DFT results

| compound | system | theory | remark | result |
|---|---|---|---|---|
| N at the Σ13 (510)[001] symmetric tilt grain boundary in bcc Mo | one segregated atom for every 0.76 nm² of boundary | PBEsol | only its sign in r2SCAN was checked against measurements | change in ideal work of separation per segregant atom, Rice-Wang thermodynamic model, segregant at its most favourable site on either fracture surface (negative if embrittling) -0.93 eV |
| interstitial O at the coincidence interface of Al3Sc(111) with Ru(0001) | one solute atom per 0.87 nm², matched at 3:13 surface cells, rotated by 16.1°, Ru strained by 2.7% and 2.7% | PBEsol | the same calculation in r2SCAN missed its lab check; an idealized interface, with no sites tried inside the Ru; the conductor would break within itself first | Rice-Wang embrittlement energy per solute atom, signed negative for embrittlers and positive for cohesion enhancers, solute ending up on the Ru fracture surface 0.22 eV |
| interstitial O at the (211) twin grain boundary in C11b MoSi$_2$ | one segregated atom for every 0.85 nm² of boundary | PBEsol | not checked against measurements | change in ideal work of separation per segregant atom, Rice-Wang thermodynamic model, segregant at its most favourable site on either fracture surface (negative if embrittling) -3.00 eV |
| Nb at the coincidence interface of Mo(110) with N-terminated wurtzite AlN(000-1) | one solute atom per 0.84 nm², matched at 6:5 surface cells, rotated by 19.5°, AlN strained by 1.4% and -0.6% | r2SCAN | this method missed its lab check; an idealized interface, with no sites tried inside the AlN | Rice-Wang embrittlement energy per solute atom, signed negative for embrittlers and positive for cohesion enhancers, solute ending up on the Mo fracture surface 0.26 eV; areal change in interface separation energy caused by the solute, solute left on the Mo surface 0.05 J m-2 |
| Ti atom at the [1$\bar{1}$00]-axis symmetric tilt grain boundary on the (11$\bar{2}$2) plane of hcp Ru | one segregated atom for every 0.95 nm² of boundary | r2SCAN | only its sign was checked against measurements; the host has moments that may be an artifact | change in ideal work of separation per segregant atom, Rice-Wang thermodynamic model, segregant at its most favourable site on either fracture surface (negative if embrittling) -0.21 eV; change in ideal work of separation per area, solute in its most stable free-surface site on either side -0.04 J m-2 |
| S substituting for Si at the coincidence interface of tetragonal WSi2(110) with N-terminated TiN(111) | one solute atom per 0.71 nm², matched at 4:9 surface cells, rotated by 0.2°, TiN strained by 1.2% and 0.4% | PBEsol | the same calculation in r2SCAN missed its lab check; an idealized interface, with no sites tried inside the TiN; the fracture surfaces are metastable | change in Griffith work of interfacial separation per solute atom (Rice-Wang, negative if embrittling), solute on the WSi$_2$ fracture surface -2.44 eV |
| Sb substituting for Si at the Σ3 (111)[1-10] symmetric tilt grain boundary in fluorite NiSi2 | one solute atom per 0.88 nm² | r2SCAN | not checked against measurements | change in ideal work of separation per segregant atom, Rice-Wang thermodynamic model, segregant at its most favourable site on either fracture surface (negative if embrittling) -0.63 eV; change in ideal work of separation per area, solute in its most stable free-surface site on either side -0.11 J m-2; energy to transfer the solute from a substitutional site in bulk NiSi$_2$ to its most stable site on either fracture surface -2.53 eV |
| interstitial H at the metastable form of the coincidence interface of Al-terminated θ-CuAl2(001) with N-terminated WC-type TaN(0001) | one solute atom per 1.08 nm², matched at 3:15 surface cells, rotated by 15°, TaN strained by 0.1% and -3.7% | r2SCAN | this method missed its lab check; an idealized interface, with no sites tried inside the TaN; the clean interface may be only metastable; a lower structure may exist; the fracture surfaces are metastable; the conductor would break within itself first | change in Griffith work of interfacial separation per solute atom (Rice-Wang, negative if embrittling), solute on the CuAl$_2$ fracture surface -0.08 eV; segregation-induced change in W$_{sep}$ per unit area (solute staying on the CuAl$_2$ fracture surface) -0.01 J m-2 |
| Sb at the fcc Cu Σ9 (221)[1$\bar{1}$0] symmetric tilt GB | one segregated atom for every 0.77 nm² of boundary | RPBE | only its sign in r2SCAN was checked against measurements | change in ideal work of separation per segregant atom, Rice-Wang thermodynamic model, segregant at its most favourable site on either fracture surface (negative if embrittling) -1.46 eV |
| interstitial B atom at the Σ5 (310)[001] symmetric tilt boundary of L1₂ Al$_3$Sc | one segregated atom for every 1.06 nm² of boundary | PBEsol | not checked against measurements | change in ideal work of separation per segregant atom, Rice-Wang thermodynamic model, segregant at its most favourable site on either fracture surface (negative if embrittling) 0.03 eV |
| Zn at the Σ11 (113)[1-10] symmetric tilt grain boundary in fcc Ir | one solute atom per 0.86 nm² | PBEsol | only its sign in r2SCAN was checked against measurements | free-surface minus interface segregation energy per solute atom (Rice-Wang, negative = embrittling), with the solute at its as-cleaved surface site -0.87 eV |
| phosphorus substituted for cobalt at the Σ11 (113)[1$\bar{1}$0] symmetrical tilt grain boundary in fluorite-structured CoSi$_2$ | one segregated atom for every 0.94 nm² of boundary | PBEsol | not checked against measurements; the fracture surfaces are metastable | free-surface minus interface segregation energy per solute atom (Rice-Wang, negative = embrittling), with the solute at its as-cleaved surface site -0.53 eV |
| W substituting for Ni at the Σ3 (112)[1$\bar{1}$0] symmetric tilt grain boundary in NiAl with the CsCl structure | one segregated atom for every 0.80 nm² of boundary | r2SCAN | not checked against measurements | free-surface minus interface segregation energy per solute atom (Rice-Wang, negative = embrittling), with the solute at its as-cleaved surface site 0.74 eV; Δ(2γ_int), solute left at its as-cleaved site 0.15 J m-2; surface binding energy of the solute with respect to a substitutional site in bulk NiAl, solute left in place on cleavage, negative for binding 0.15 eV |
| copper substituted for silicon at the (101) twin boundary in MnP-structured NiSi | one segregated atom for every 1.01 nm² of boundary | r2SCAN | not checked against measurements; the fracture surfaces are metastable | change in ideal work of separation per segregant atom, Rice-Wang thermodynamic model, segregant at its most favourable site on either fracture surface (negative if embrittling) -0.31 eV; change in ideal work of separation per area, solute in its most stable free-surface site on either side -0.05 J m-2; energy to transfer the solute from a substitutional site in bulk NiSi to its most stable site on either fracture surface -0.42 eV |
| P substituting for Al at the coincidence interface of Al3Sc(111) with Ti(0001) | one solute atom per 0.87 nm², matched at 1:4 surface cells, rotated by 0°, Ti strained by -1.6% and -1.6% | PBEsol | the same calculation in r2SCAN missed its lab check; an idealized interface, with no sites tried inside the Ti; a lower structure may exist; a lower, rearranged form isn't counted; the conductor would break within itself first | Rice-Wang embrittlement energy per solute atom, signed negative for embrittlers and positive for cohesion enhancers, solute ending up on the Ti fracture surface -0.22 eV |
| Sn at the Cu/TaN coincidence phase boundary, (111) plane of Cu against the Ta-terminated (0001) plane of WC-type TaN | area per solute 0.66 nm², supercell with 4:3 surface cells, rotation angle 30°, in-plane strains in TaN of -0.6% and -0.6% | r2SCAN | this method missed its lab check; an idealized interface, with no sites tried inside the TaN; the host has moments that may be an artifact; the conductor would break within itself first | change in Griffith work of interfacial separation per solute atom (Rice-Wang, negative if embrittling), solute on the TaN fracture surface -1.50 eV; segregation-induced change in W$_{sep}$ per unit area (solute staying on the TaN fracture surface) -0.36 J m-2 |
| S at the coincidence interface between Ru(0001) and β-Si$_3$N$_4$(0001) | area per solute 1.58 nm², supercell with 25:3 surface cells, rotation angle 30°, in-plane strains in Si$_3$N$_4$ of 2.6% and 2.6% | r2SCAN | this method missed its lab check; an idealized interface, with no sites tried inside the Si3N4 | Rice-Wang embrittlement energy per solute atom, signed negative for embrittlers and positive for cohesion enhancers, solute ending up on the Ru fracture surface -2.17 eV; areal change in interface separation energy caused by the solute, solute left on the Ru surface -0.22 J m-2 |
| interstitial F at the (211) twin boundary in θ-CuAl2 | one solute atom per 0.74 nm² | PBEsol | not checked against measurements | change in ideal work of separation per segregant atom, Rice-Wang thermodynamic model, segregant at its most favourable site on either fracture surface (negative if embrittling) -1.02 eV |
| H in an interstitial site at the commensurate IrAl(110)/TaN(0001) interface, TaN in the WC-type structure with Ta termination | area per solute 1.14 nm², supercell with 9:16 surface cells, rotation angle 5.9°, in-plane strains in TaN of -0.4% and -4.2% | r2SCAN | this method missed its lab check; an idealized interface, with no sites tried inside the TaN; the host has moments that may be an artifact; the conductor would break within itself first | change in Griffith work of interfacial separation per solute atom (Rice-Wang, negative if embrittling), solute on the IrAl fracture surface -0.81 eV; segregation-induced change in W$_{sep}$ per unit area (solute staying on the IrAl fracture surface) -0.11 J m-2 |
| Cu substituting for Sc at the Al$_3$Sc(111)/Ti-terminated TiN(111) coincidence interface | area per solute 0.87 nm², supercell with 1:4 surface cells, rotation angle 0°, in-plane strains in TiN of -3.4% and -3.4% | RPBE | the same calculation in r2SCAN missed its lab check; an idealized interface, with no sites tried inside the TiN; the conductor would break within itself first | change in Griffith work of interfacial separation per solute atom (Rice-Wang, negative if embrittling), solute on the TiN fracture surface 1.21 eV |
| Cu on the Si site at the (112)[1$\bar{1}$0] symmetric tilt grain boundary in C11b WSi$_2$ | one segregated atom for every 0.82 nm² of boundary | PBEsol | not checked against measurements | change in ideal work of separation per segregant atom, Rice-Wang thermodynamic model, segregant at its most favourable site on either fracture surface (negative if embrittling) 0.66 eV |
| Cr segregant at the coincidence interface between Cu(111) and β-Si$_3$N$_4$(0001) | area per solute 0.50 nm², supercell with 9:1 surface cells, rotation angle 0°, in-plane strains in Si$_3$N$_4$ of -0.3% and -0.3% | RPBE | the same calculation in r2SCAN missed its lab check; an idealized interface, with no sites tried inside the Si3N4; the conductor would break within itself first; the fracture surfaces are metastable; includes a transfer of charge that parted faces wouldn't have | change in Griffith work of interfacial separation per solute atom (Rice-Wang, negative if embrittling), solute on the Si$_3$N$_4$ fracture surface 0.15 eV |
| titanium at the [1$\bar{1}$0] tilt Σ3 (111) symmetric coincidence-site-lattice grain boundary in BCC W | one segregated atom for every 0.70 nm² of boundary | PBEsol | only its sign in r2SCAN was checked against measurements | change in ideal work of separation per segregant atom, Rice-Wang thermodynamic model, segregant at its most favourable site on either fracture surface (negative if embrittling) -0.64 eV |
| In segregant at the N-terminated Cu(111)/TiN(111) coincidence interface | area per solute 0.66 nm², supercell with 4:3 surface cells, rotation angle 30°, in-plane strains in TiN of -2.4% and -2.4% | r2SCAN | this method missed its lab check; an idealized interface, with no sites tried inside the TiN | change in Griffith work of interfacial separation per solute atom (Rice-Wang, negative if embrittling), solute on the TiN fracture surface -1.91 eV; segregation-induced change in W$_{sep}$ per unit area (solute staying on the TiN fracture surface) -0.46 J m-2 |